At the HSE06 on r2SCAN geometries level, a Ga atom (bonded to 4 O at 1.84 to 1.91 Å) in amorphous phase of In-Ga-Zn-O with 1:4:1 cation stoichiometry (defect-free, quenched sample 5) (remark: such values missed their lab check; a learned potential made the glass) shows a ⁷¹Ga quadrupolar coupling constant C_Q of -14.8 MHz. According to HSE06 on r2SCAN geometries, a Ga atom (bonded to 4 O; 3.55 Å from the defect) at interstitial H (charge -1; as a hydroxyl; nearest metals Zn at 2.4 Å, Zn at 2.5 Å, In at 2.7 Å, In at 2.9 Å and In at 3.0 Å) in amorphous phase of In-Ga-Zn-O with 2:1:2 cation stoichiometry (remark: such values missed their lab check; a learned potential made the glass; it may ionize in a larger cell; metals trap two of the electrons, and in HSE06 such forms are almost never as stable as charge +1; includes a lasting rearrangement of the glass) has a ⁷¹Ga quadrupolar coupling constant C_Q of 20.0 MHz. According to HSE06 on r2SCAN geometries, a Ga atom (bonded to 4 O at 1.84 to 1.91 Å) (the higher in coupling of 2 such) in a-Ga-Zn-O (cation ratio Ga:Zn = 1:1) (defect-free, quenched sample 8) (remark: such values missed their lab check; a learned potential made the glass) has a ⁷¹Ga quadrupolar coupling constant C_Q of 10.5 MHz. According to HSE06 on r2SCAN geometries, a Ga atom (bonded to 4 O; 2.62 Å from the defect) at an O vacancy holding one H (charge +1; as H on metal; the missing O was bonded to 3 Ga; nearest metals Ga at 1.9 Å, Ga at 2.2 Å, Ga at 2.6 Å, Ga at 2.7 Å and Ga at 2.9 Å) in amorphous Ga2O3 (remark: such values missed their lab check; a learned potential made the glass) has a ⁷¹Ga quadrupolar coupling constant C_Q of 29.0 MHz. According to HSE06 on r2SCAN geometries, a Ga atom (bonded to 4 O at 1.83 to 1.88 Å) in a-In-Ga-O (cation ratio In:Ga = 1:2) (defect-free, quenched sample 4) (remark: such values missed their lab check; a learned potential made the glass; the sign means little, as η is near 1) has a ⁷¹Ga quadrupolar coupling constant C_Q of 12.4 MHz. According to HSE06 on r2SCAN geometries, a Ga atom (bonded to 5 O; to 4 O without the defect; 3.92 Å from the defect) at an O vacancy with one H 2.5 Å away (charge -1; as H on metal; the missing O was bonded to 2 Ga and 2 Zn; the metals nearest to the vacant site are Zn at 1.6 Å, Ga at 2.1 Å, Ga at 2.2 Å, Zn at 2.4 Å and Ga at 3.6 Å) in a-Ga-Zn-O (cation ratio Ga:Zn = 2:1) (remark: such values missed their lab check; a learned potential made the glass; metals trap two of the electrons) has a ⁷¹Ga quadrupolar coupling constant C_Q of 13.2 MHz. At the HSE06 on r2SCAN geometries level, a Ga atom (bonded to 4 O; 3.82 Å from the defect) at interstitial H (charge -1; as a hydroxyl; nearest metals Ga at 2.3 Å, Ga at 2.5 Å, Ga at 2.6 Å, Zn at 2.7 Å and Ga at 2.9 Å) in amorphous Ga-Zn oxide (Ga:Zn = 5:1) (remark: such values missed their lab check; a learned potential made the glass; metals trap two of the electrons) shows a ⁷¹Ga quadrupolar coupling constant C_Q of -11.8 MHz. At the LAK on r2SCAN geometries level, a Ga atom (bonded to 4 O; 2.85 Å from the defect) at interstitial H (charge +1; as a hydroxyl; nearest metals Ga at 2.3 Å, Ga at 2.6 Å, Ga at 2.8 Å, Ga at 2.8 Å and Ga at 2.8 Å) in amorphous In-Ga oxide (In:Ga = 1:5) (remark: such values missed their lab check; a learned potential made the glass) shows a ⁷¹Ga quadrupolar coupling constant C_Q of -12.0 MHz.